The (10-10) surface of Zr3Ir2PdAl3 (P-62m) (12.3 Å film) was studied in HISS (remark: doubtful: it includes the strain energy of another functional's geometry), where its surface energy equals 2.42 J/m2.